Computed values

compound  case  theory  remark  bond strength (BDE, 0 K) [eV]
gas-phase dissociation PdF(acac) → Pd(acac) + F  acac: acetylacetonato  PBE0-D3(BJ)//ωB97X-D3(BJ)  not checked against measurements  3.46
gas-phase dissociation ScH(tBu)2 → Sc(tBu)2 + H  -  PBE0-D3(BJ)//ωB97X-D3(BJ)  not checked against measurements  3.09
gas-phase dissociation SbCl3(NMe3) → SbCl3 + NMe3  -  CCSD(T)//ωB97X-D3(BJ)  not checked against measurements  0.64
gas-phase dissociation Co(CO)(NO)(NMe3) → Co(NO)(NMe3) + CO  -  B2GP-PLYP-D3(BJ)//ωB97X-D3(BJ)  not checked against measurements  0.96